Calculated properties

Formula  System  Method  Remark  l = 0 component of the spin population in the atom's PAW augmentation sphere [electrons]  p component of the local spin magnetization in the PAW sphere [electrons]
InGaZnO4 quenched into the amorphous state at 270 K ps⁻¹  O atom (neighbours Ga at 1.88 Å (which has 4 O), Zn at 1.98 Å (3 O), Zn at 2.04 Å (4 O), In at 2.37 Å (5 O); 3.19 Å from the defect) at an O vacancy (charge +1; the missing O was bonded to 1 In and 2 Zn; nearest metals Zn at 1.9 Å, Zn at 2.0 Å, In at 2.7 Å, Ga at 3.6 Å and Zn at 3.6 Å)  HSE06 on r2SCAN geometries  a learned potential made the glass; this form is never the stable one in HSE06  0.006  0.043